DFT results

Formula; Symmetry; System; Functional; Remark; Result
amorphous Ga-Zn oxide (Ga:Zn = 5:1); -; "O atom (bonded to 2 Ga and 1 Zn; 2.88 Å from the defect) at an O vacancy with one H 2.2 Å away (charge -1; as H on metal; the missing O was bonded to 2 Ga and 1 Zn; the metals nearest to the vacant site are Ga at 1.6 Å, Ga at 1.7 Å, Zn at 2.4 Å, Ga at 3.0 Å and Ga at 3.1 Å)"; HSE06 on r2SCAN geometries; "such values missed their lab check; a learned potential made the glass; metals trap two of the electrons"; quadrupole coupling C_Q of ¹⁷O 6.04 MHz
NbP; I4_1md; free-standing (112) nanofilm (thickness 0.66 nm), thickness: 6 atomic layers, non-equivalent faces, top termination: Nb, top-side adsorbate: N (ordered, 3.4 atoms/nm²), T = 300 K, J ∥ [11-1]; PBEsol on rescaled r2SCAN geometries; "not checked against measurements; functionals differ widely on its moments; very sensitive to the Fermi level"; "ballistic conductance per width (Fermi level shifted by -0.2 eV) 1.86 G₀/nm; ballistic conductance per width (Fermi level shifted by -0.1 eV) 2.03 G₀/nm; ballistic conductance per width (Fermi level shifted by +0.1 eV) 2.34 G₀/nm; ballistic conductance per width (Fermi level shifted by +0.2 eV) 3.22 G₀/nm"
ceria (CeO2); Fm-3m; Ca_Ce center, Δμi = 0 for all elements, relative to the elemental phases; rev-vdW-DF2 with HSE06 band edges; not checked against measurements; "formation energy with Fermi level in mid gap 4.20 eV; most stable charge with Fermi level in mid gap -2 e"
a-InGaZnO4 (low density, 5.53 g/cc); -; "In atom (neighbours O at 2.12, 2.16, 2.24 and 2.42 Å; nearest metal Zn at 3.14 Å; 2.63 Å from the defect) with the most spin in its sphere at an O vacancy holding one H (charge 0; as H on metal; the missing O was bonded to 1 In, 1 Ga and 1 Zn; nearest metals Ga at 1.7 Å, Zn at 2.2 Å, In at 2.6 Å, Zn at 3.1 Å and Zn at 3.5 Å)"; HSE06 on r2SCAN geometries; "not checked against measurements; a learned potential made the glass; this method's Ga and In couplings were 30 to 70% too small in two measured radicals; the isotropic part lacks core polarization; this form is never the stable one in HSE06"; "isotropic ¹¹⁵In hyperfine coupling 6658 MHz; principal ¹¹⁵In hyperfine value (smallest in size) 6564 MHz; principal ¹¹⁵In hyperfine value (middle in size) 6573 MHz; principal ¹¹⁵In hyperfine value (largest in size) 6836 MHz"
Nb_Ir in IrAl(110) (Al/Ir-terminated, site depth 0.3 Å); -; -; rev-vdW-DF2; -; "height of Nb above the clean surface's top atoms -0.06 Å; displacement of Nb from the lattice site 0.20 Å; distance from Nb to the nearest Ir 2.68 Å; distance from Nb to the nearest Al 2.77 Å; Bader charge of Nb 0.75 e; largest displacement of a host atom 0.34 Å"
Pca21 HfO2 with N replacing 3.12% of the anions and F replacing 3.12% of the anions; -; uniform switching with interconversion of polar and spacer layers, Hf32O60N2F2 supercell, no external stress; DFT (PBEsol); not checked against measurements; "energy of the reversed state relative to the start, with the dopants left in place 52.7 meV per formula unit; spontaneous polarization (half the charge switched along c) 50.9 μC/cm²"
C dangling bond (backed by three C, a C on a Si site of the top layer) with As in place of the C near the interface of SiO2 on the polar faces of 4H-SiC (model 4); -; 1.1 Å from the SiO2/4H-SiC(0001) Si-face interface (interface 1), on the 4H-SiC side; r2SCAN meta-GGA; "one site in one model; not checked against measurements"; passivation reaction energy (negative if exothermic) exchanging atoms with grey As and graphite (Fermi level at mid-gap of 4H-SiC) -2.44 eV
rutile GeO2; -; Al_Ge-N_O pair, charge +1, spin 1/2, about C1 symmetry, nucleus: O with 2 Ge at 1.85 to 1.87 Å and 1 Al at 1.92 Å, 2.39 Å from the atom with the most spin; r2SCAN on HSE06 geometries; this charge is never the stable one; "quadrupole coupling eQVzz/h of ¹⁷O 5.97 MHz; net spin on the atom (in its Voronoi cell) 0.079 electrons"